Calculated properties

Within r2SCAN, ScLa$_{3}$O$_{6}$ [R$\bar{3}$] is found to have a mean phonon frequency (La) of 143 cm-1, a mean phonon frequency (Sc) of 264 cm-1 and a mean phonon frequency (O) of 348 cm-1.
ZnTe [P6$_{4}$22] was studied in r2SCAN and r2SCAN+rVV10, where its static dielectric constant equals 16.2. In experiments on ZnTe (zincblende, F-43m), the static permittivity is 10.4.
ZnY$_{6}$Si$_{2}$S$_{14}$ [P3] was studied in r2SCAN, where its highest polar longitudinal frequency equals 577 cm-1.
Within r2SCAN+U and PBEsol+U, MnBiO$_{3}$ [C2/c] is found to have a highest polar longitudinal frequency of 607 cm-1.